DFT results

We ran r2SCAN on ZrTa2C3 (Fddd, No. 70) and found that its volume per atom is 11.7 A^3/atom.

We ran the study of doping limits (r2SCAN+rVV10, against HSE06's band edges) on Si5C5H2 (P-3m1) and found that its p-type doping limit above the VBM is 0.25 eV and its n-type Fermi-level limit below E_C is -0.69 eV.

When LiBC (lithium borocarbide) (I4/mcm, No. 140) is calculated with r2SCAN+rVV10, the magnetic moment is 0.00 μB per atom.

We ran r2SCAN on Mn5CdSb3 (P4/nmm, No. 129) and found that its density ρ is 6.92 g/cm3, its energy above the convex hull of competing phases is 32 meV per atom, its cohesive energy E_c is 2.89 eV/atom and its D(E_F) is 0.29 per eV per atom.

When Pd2P (Pa-3, No. 205) is calculated with r2SCAN, the enthalpy of formation is -0.31 eV/atom.

When FeCo3Al2 (P-3m1, No. 164) is calculated with r2SCAN, the theoretical bandgap is 0.00 eV.

We ran r2SCAN on CsNaSr6Nb16O32 (Pm) and found that its area-averaged γ of the equilibrium crystal shape (ECS) is 0.64 J/m^2, its percentage of total facet area from the dominant form in the equilibrium morphology is 71 %, its particle flatness (Wulff model) is 4.68, its elongation of the equilibrium crystal shape is 1.03, its Wulff crystal sphericity is 0.62 and its E_form (5 nm NP) is -2.693 eV/atom.

When BaNb2O6 (barium metaniobate) (Pbcn, No. 60) is calculated with r2SCAN, the self-trapping energy of the electron polaron is 0.62 eV, the self-trapped electron level depth is 1.54 eV and the depth of the small electron polaron state localised on niobium is 1.54 eV.

When Ac3MnSi5 (P-62m, No. 189) is calculated with r2SCAN, the volume per atom is 23.8 A^3/atom.

We ran the study of a defect (r2SCAN+rVV10, against HSE06's band edges) on oxygen replacing nitrogen in ZnIn2SnN4 (Pc, No. 7) and found that its defect formation energy for a midgap Fermi level, minimized over the allowed atomic chemical potentials is -0.58 eV.

When CoAsP (Pbca, No. 61) is calculated with r2SCAN, the density ρ is 6.51 g/cm3, the energy above the convex hull of competing phases is 20 meV per atom and the cohesive energy E_c is 4.04 eV/atom.

We ran r2SCAN+rVV10 on Zn2TiSnN4 (Pmn2_1, No. 31) and found that its enthalpy of formation is -0.61 eV/atom.